Computed values

compound & space group & method & result \\
\hline
PtMgSe$_2$ & Immm & r2SCAN+rVV10 & elastic constant C$_{11}$ 171 GPa; elastic constant C$_{12}$ 16.3 GPa; elastic constant C$_{13}$ 19.1 GPa; elastic constant C$_{22}$ 112 GPa; elastic constant C$_{23}$ 10.0 GPa; elastic constant C$_{33}$ 31.1 GPa \\
CaNi$_3$P$_4$O$_{14}$ & P2$_1$/c & r2SCAN+U & elastic constant C$_{46}$ -7.6 GPa \\